{"compound": "Na₂S₄TaV", "space_group": "No. 174", "method": "HSE06", "calculated energy band gap [eV]": 0.72}
{"compound": "LiO₆OsSc₂", "space_group": "No. 14", "system": "(001)-plane biaxial strain: +1%", "method": "GW (G₀W₀@r²SCAN)", "calculated energy band gap [eV]": 1.90}
{"compound": "PtAgRu6", "space_group": "P2/m", "method": "WC", "calculated energy band gap [eV]": 0.00}
{"compound": "Ag₂InS₄Sc", "space_group": "No. 10", "system": "using the ScAg₂BiS₄ cell parameters", "method": "PBE0", "calculated energy band gap [eV]": 1.56}
{"compound": "NbPtTa", "space_group": "No. 69", "system": "using the TaNbNi cell parameters", "method": "HSEsol", "calculated energy band gap [eV]": 0.00}
{"compound": "B2SbAs", "space_group": "Cm", "system": "Cm order with 44% unlike pairs", "method": "GW (G₀W₀@HSE06)", "calculated energy band gap [eV]": 1.36}
{"compound": "N₂NbTa₃Zr₂", "space_group": "No. 99", "system": "under biaxial strain of +1.6% in the (001) plane, other dimensions fixed", "method": "HSE06", "calculated energy band gap [eV]": 0.00}
{"compound": "AlCFe₂Ru", "space_group": "No. 123", "method": "HSE06", "calculated energy band gap [eV]": 0.00}
{"compound": "Fe₂InY₂", "space_group": "No. 65", "system": "(010)-plane biaxial strain: +1.6%", "method": "PBEsol", "calculated energy band gap [eV]": 0.00}
{"compound": "Ag₂CdSSiTe₃", "space_group": "No. 8", "system": "Cm-type order, 67% pairs of dissimilar atoms", "method": "HSE06", "calculated energy band gap [eV]": 1.15}
{"compound": "BaClI", "space_group": "No. 12", "method": "DD-PBE0", "calculated energy band gap [eV]": 6.59}
{"compound": "As₄Ga₇P₂Sb", "space_group": "No. 160", "method": "HISS", "calculated energy band gap [eV]": 0.86}